Simulation summary

RPBE//rev-vdW-DF2 gives the reaction SiH2Cl2* → SiH2Cl* + Cl* on Ru/Si-terminated CsCl-type RuSi(110) with 2.1 trimethylenemethane (tmm) per nm² preadsorbed (0.97 nm² cell, tmm: trimethylenemethane) (remark: the barrier may be far too high, as the path may not begin at the reactant's lowest pose) a reverse activation barrier from the separately adsorbed products of 1.26 eV, an energy of the transition state relative to the gas-phase reactant of 0.61 eV and an energy of the transition state less that on the clean surface, both relative to the gas of 0.39 eV. r2SCAN ΔSCF on r2SCAN+rVV10 geometries gives a surface Al atom (bonded to 3 O, and to Cl of the adsorbate; 0.2 Å below the adsorbate-free surface's top heavy atom) beside reacted ZrCl4 (split into Cl3Zr (on Al and O) and Cl (on Al)) on bare amorphous Al2O3 substrate (0.90 nm⁻² coverage) (remark: its lab check passed, but had no case like this; one small patch, and a learned potential made the glass; its calibration, in a metal, may not carry over; other products may be lower) a core-level Al 2p3/2 binding energy (from the vacuum level of the adsorbate-free surface, calibrated to one measured line) of 80.51 eV. r²SCAN predicts that an In atom (bonded to 5 O; 3.72 Å from the defect) at an O vacancy (charge 0; the missing O was bonded to 1 In, 1 Ga and 1 Zn; nearest metals Zn at 1.5 Å, In at 1.6 Å, Ga at 2.6 Å, Ga at 3.3 Å and In at 3.7 Å) in amorphous InGaZnO4 (cooled at 3 K/ps) (remark: such values missed their lab check, which had only other elements; a learned potential made the glass) has a quadrupole coupling C_Q of ¹¹⁵In of 97 MHz and a field-gradient asymmetry η of 0.65. r²SCAN gives substitutional Mn on the Ni site of the Σ9(221)[1-10] symmetric tilt grain boundary in CsCl-type NiAl (1.35 solute atoms/nm²) (remark: a lower structure may exist) a shortest Mn-Al distance of 2.51 Å, a shortest Mn-Ni distance of 2.54 Å, a Bader charge of the Mn solute of -0.50 e, an expansion normal to the boundary, relative to the clean one of 0.04 Å and a magnetic moment of the Mn solute of 3.21 μB. r2SCAN ΔSCF gives Ge replacing Zn in sphalerite ZnSe (charge 0, atom: Zn with 4 Se at 2.44 to 2.45 Å, 4.1 Å from the defect) (remark: such values missed their lab check, which had only other elements) a core-level Zn 2p binding-energy shift (relative to the perfect crystal) of -0.02 eV, an initial-state part of the Zn 2p shift (relative to the perfect crystal) of 0.01 eV and a final-state (screening) part of the Zn 2p shift (relative to the perfect crystal) of -0.03 eV. r2SCAN molecular dynamics predicts that a recoiling Se atom in WSe2 (2H polytype, bonded to 3 W, 150-atom cell at 0 K, at r2SCAN+rVV10's lattice, kicked along [-1 0.24 0.76 0.03], 38° from pointing at a bonded neighbour, on a line that passes 1.0 Å from the Se atom 3.1 Å ahead, one trajectory after a recoil of 27.1 eV) has a distance of the struck atom from its site (at 61.49 fs) of 2.87 Å, a distance of the struck atom from its site (at 93.31 fs) of 3.57 Å, a distance of the struck atom from its site (at 141.98 fs) of 3.88 Å, a distance of the struck atom from its site (at 206.88 fs) of 3.73 Å, a distance of the struck atom from its site (at 311.6 fs) of 3.86 Å and a distance of the struck atom from its site (at 463.81 fs) of 5.14 Å. r²SCAN predicts that a Ga atom (bonded to 4 O; 3.27 Å from the defect) at two interstitial H from a split H2 (charge 0; as one H on metal and a hydroxyl; the metals nearest to either H are Zn at 1.6 Å, Zn at 1.9 Å, Ga at 2.3 Å, Zn at 2.5 Å and In at 2.7 Å) in amorphous In-Ga-Zn oxide (In:Ga:Zn = 3:1:2) (remark: not checked against measurements; a learned potential made the glass; includes a lasting rearrangement of the glass; with the core hole its sign may differ) has an initial-state Ga 1s binding-energy shift (relative to its element's mean in the defect-free film) of 0.14 eV and an initial-state Ga 1s binding-energy shift (relative to the same atom without the defect) of 0.12 eV. B3LYP-D4/C-PCM with no outer waters predicts that [Rh(C2H7NO)(H2O)4]³⁺ dissolved in water (octahedral, singlet, ligand bound by 1 alcohol OH and 1 amine N, protonated at coordinated alcohol O; ligand, in any protonation state: ethanolamine) (remark: a structure keeps a stray imaginary mode) has a O-H bond length of the most positive H of 0.976 Å, a zero-point energy of 545.4 kJ/mol and a coordination number of Rh of 6.